First-principles data

crystal, case, method, remark, result
α-cristobalite SiO₂(101) with a single-silanol density of 4.9 nm⁻², "band of the antisymmetric Si-O stretch of O bonded to two Si (one mode per cell) at the reacting site after the step O-H* + Si(nPr)Cl3 → O-SiCl3* + C3H8, 1.6 nm² surface cell", r²SCAN+rVV10, such values missed their lab check in r2SCAN+rVV10; the product may have lower forms, harmonic wavenumber 1125 cm-1; harmonic wavenumber with D in place of H 1124 cm-1
Si (silicon), "C-O pair (Cᵢ–Oᵢ), charge +1, Cs symmetry, local vibrational mode: the 3rd highest of 4", r2SCAN meta-GGA, -, "harmonic wavenumber 726 cm-1; harmonic wavenumber (64-site cell, one k-point) 739 cm-1; harmonic wavenumber (¹³C in place of ¹²C at the defect's C) 725 cm-1; harmonic wavenumber (¹⁸O in place of ¹⁶O at the defect's O) 692 cm-1"